CdZn5Te6 (space group R3)
functional: HSE06
lattice parameter along the a axis: 7.599 Å
cell length c: 21.60 Å

Mn2CoAl (space group P4mm, tetragonal)
functional: r²SCAN
lattice parameter along the a axis: 2.951 Å
cell length c: 5.922 Å

Hf3Ta2Ge3 (space group P63/mcm, hexagonal)
functional: r²SCAN
lattice parameter along the a axis: 7.852 Å
cell length c: 5.393 Å

Ag3Cu3P2S8 (space group P1)
functional: HSE06
lattice parameter along the a axis: 6.296 Å
unit cell dimension b: 6.428 Å
cell length c: 7.756 Å